formula  method  remark  result
asymmetric 48.9° grain boundary (1 -4 0)/(-10 -2 7) (Σ51) in fcc Ir  RPBE  not checked against measurements  specific grain boundary energy 1.74 J/m2
Σ65 (11 3 0)[001] symmetric tilt grain boundary in bcc Mo  RPBE  the same calculation in r2SCAN missed its lab check  interfacial energy of the grain boundary 1.920 J/m2
Σ = 11 (113) symmetrical [1-10] tilt boundary in f.c.c. rhodium  r²SCAN  this method missed its lab check  specific grain boundary energy 0.515 J/m2; ΔV/A 0.12 Å
the asymmetric 19.1° tilt grain boundary about [0001], (2 -3 1 0)/(1 -1 0 0) in hcp Ru  r²SCAN  not checked against measurements  specific grain boundary energy 2.02 J/m2
(50-52) twin in MoP (WC prototype)  GGA-PBEsol  not checked against measurements; a lower structure may exist; may depend on the cell's size  interfacial energy of the grain boundary 1.642 J/m2
Σ3 [1-10] (55-7)/(-1-13) asymmetrical tilt grain boundary in diamond-structure silicon  GGA-PBEsol  not checked against measurements; a lower structure may exist; the boundary was relaxed in a higher electronic state  interfacial energy of the grain boundary 0.565 J/m2
Σ11 (113) STGB with a [1-10] tilt axis in fcc Al  RPBE  the same calculation in r2SCAN missed its lab check; sensitive to the k-points  interfacial energy of the grain boundary 0.169 J/m2
bcc tungsten Σ17(223)[1-10] symmetrical tilt grain boundary  r²SCAN  this method missed its lab check  interfacial energy of the grain boundary 2.442 J/m2; ΔV/A 0.24 Å